{"compound": "low-density amorphous structure of InGaZnO4 at 5.53 grams per cubic centimetre", "system": "O atom (bonded to 2 In and 2 Ga; 3.70 Å from the defect) at interstitial H (charge -1; as H on metal; nearest metals Ga at 1.6 Å, Zn at 2.0 Å, Ga at 2.6 Å, Zn at 3.1 Å and In at 3.2 Å)", "method": "r2SCAN meta-GGA", "remark": "such values missed their lab check; a learned potential made the glass; usually not the lowest form at this charge", "quadrupole coupling C_Q of ¹⁷O [MHz]": 4.15, "field-gradient asymmetry η": 0.36}
{"compound": "wurtzite GaN(0001) capacitor with Ti(0001) electrodes under short-circuit boundary conditions", "system": "8 cation planes thick, hcp Ti strained to fit the film, single domain, planes counted from the interface that the polarization points away from", "method": "r2SCAN+rVV10", "remark": "not checked against measurements; an electrode reconstructed; an interface reacted", "mean cation Bader charge in cation plane 7 [e]": 1.40, "mean cation Bader charge in cation plane 8 [e]": -0.19}
{"compound": "α-cristobalite SiO2(101) with 4.9 single silanols per nm²", "system": "etch step (*O)3Si(OCH3) + H2O(g) → (*O)3Si(OH) + CH3OH(g) (H2O replacing OCH3), 1.63 nm² cell", "method": "HSE06-D3(BJ)//r2SCAN+rVV10 with a ωB97M-V cluster correction", "remark": "r2SCAN+rVV10 missed its lab check on barriers", "activation barrier (from the adsorbed state) [eV]": 1.66, "transition-state energy (relative to the separated reactants) [eV]": 0.98, "reverse barrier (from the adsorbed products) [eV]": 1.50}
{"compound": "clean molybdenum (110) surface", "system": "MoOCl4 adsorbed on a full inhibitor layer of (dimethylamino)trimethylsilane (bound by SiMe3(NMe2) → SiC5H14N* + ½ H2; 2.0 per nm²), cell footprint 1.54 nm², gas pressure set to 10 Pa", "method": "transition-state theory on r2SCAN+rVV10", "remark": "not checked against measurements; the inhibitors move aside, over an unknown barrier; with estimated vibrations", "log10 of the equilibrium fractional coverage by the intact molecule, ignoring reactions (400 °C)": 0.0}